Computed values

Within HISS, fluorite-type PtSn2 is found to have a near-Fermi-level density of states (DOS, window half-width ≈ 0.4 eV) of 0.263 states/eV per atom.
Within DFT (LDA), tetragonal Fe1 Ni1 Pd1 in I4mm is found to have a near-Fermi-level density of states (DOS, window half-width ≈ 0.2 eV) of 0.792 states/eV per atom, a ⟨vF⟩ of 3.883 10⁵ m/s, a near-EF spin polarization of -54.57 % and a highest spin magnetic moment among all atomic sites of 2.724 Bohr magnetons.
Within DFT (LDA), the (11-20) facet of rhombohedral C1 Ga1 Ti2 in R-3m (6.1 Å slab) is found to have a near-Fermi-level density of states (DOS, window half-width ≈ 0.2 eV) of 0.846 states/eV per atom.
Within PET-OMat-S (machine-learned potential), a copper-for-calcium substitution (Cu_Ca) in cubic antiperovskite Ca3GeO (substitution level 1/21) is found to have an energy of substitution of 2.48 eV.
A neutral bismuth vacancy (V_Bi) in rhombohedral Au1 Bi2 Pd3 Sb6 in R-3 (supercell of 48 atoms) was studied in SCAN+rVV10, where its near-Fermi-level density of states (DOS, window half-width ≈ 0.4 eV) equals 0.403 states/eV per atom.
Within PBEsol+D3(BJ), a sheet of SnZnTe2 in P63mc (3 layers) is found to have an energy of cleavage of 0.73 J/m^2.
rhombohedral Ag2 Cu5 in R-3m was studied in EAM (force field), where its cell volume per atom equals 13.7 Å3/atom.
The (11-20) facet of rhombohedral barium fluorosilicate in R-3m (7.2 Å slab) was studied in DFT (PBEsol), where its electron affinity equals 1.58 eV.
Within DFT (PBEsol), Zn4STe2Se in Pm is found to have a threshold energy for strong absorption (10 per micrometer) of 2.643 eV, a R at 589 nm of 27.93 %, an index of refraction at 589 nm of 3.228, an extinction coefficient at 589 nm of 0.198, an index of refraction at 193 nm of 1.669 and an extinction coefficient at 193 nm of 2.270.
Within DFT (r2SCAN), a sulfur-for-arsenic substitution (S_As) (site 1 of 3) in monoclinic ordered Ga0.375Al0.625As0.375Sb0.625 in Cm (substitution level 1/9) (remark: doubtful: the k-mesh, or the interpolation on it, may be too coarse) is found to have an average distance from the dopant site to its 4 nearest neighbors of 2.554 Å and a ΔV_atom/V_atom of 0.186 %.
Within hybrid DFT (HSE06), the (1 1 0) facet of cubic Mo1 Rh1 Ta1 Ti1 in F-43m (4.4 Å slab) (remark: doubtful: it includes the strain energy of another functional's geometry) is found to have a γ_surf of 2.67 J/m^2.
Within DFT (r2SCAN), the (100) surface of GaAlP2 in C2/m (19.3 Å film) is found to have an electron affinity of 3.93 eV.
The (1 1 0) facet of tetragonal I5 In4 Rb1 in I4/m (7.7 Å slab) was studied in DFT (LDA), where its γ_surf equals 0.18 J/m^2.
The (0 0 1) facet of monoclinic Ir2 La4 Rh1 in C2/m (12.6 Å slab) was studied in DFT (r2SCAN), where its near-Fermi-level density of states (DOS, window half-width ≈ 0.2 eV) equals 0.594 states/eV per atom.
rhombohedral Bi1 Na1 Rb1 Tl1 in R3m was studied in MACE-MPA-0 (machine-learned potential), where its bulk modulus equals 10 GPa.
Ni7PdCu4Sn4 in Pmmm was studied in DFT (PBEsol), where its isotropic aggregate VP equals 4.981 km s⁻¹, its transverse wave speed cT in a polycrystalline solid equals 2.384 km s⁻¹ and its Debye characteristic temperature from elastic data equals 338.4 K.
Within hybrid DFT (HSE06), the (0 1 0) facet of orthorhombic Bi1 Ge1 Pt2 in Pbcm (3.6 Å slab) is found to have a near-Fermi-level density of states (DOS, window half-width ≈ 0.2 eV) of 0.463 states/eV per atom.
Within rMS-RPBEl, the (010) surface of TaW3 in Immm (9.0 Å film) is found to have an E_vac − EF of 4.56 eV.
Within SevenNet-l3i5 (machine-learned potential), tetragonal Pt5 Ti1 V4 in P4/mmm is found to have a cell volume per atom of 14.5 Å3/atom.
monoclinic Ag1 Au2 Bi2 Fr1 K2 in C2/m was studied in DFT (r2SCAN), where its Debye characteristic temperature from elastic data equals 119.5 K.
monoclinic ordered CdSnP1.5Sb0.5 in C2 was studied in revTPSS, where its calculated Eg equals 0.18 eV.
Within DFT (LDA), a neutral tellurium vacancy (V_Te) (site 3 of 4) in a sheet of rhenium ditelluride (supercell of 36 atoms) is found to have an electron affinity of 3.95 eV.
trigonal As1 Ba1 Tl1 in P3m1 was studied in MGGAC, where its calculated smallest direct gap equals 1.498 eV.
Within DFT (PBEsol), a neutral interstitial oxygen atom (O_i) in monoclinic ordered SnS0.2Te0.8 in C2/m (supercell of 30 atoms) is found to have a calculated occupied-unoccupied gap of 0.000 eV.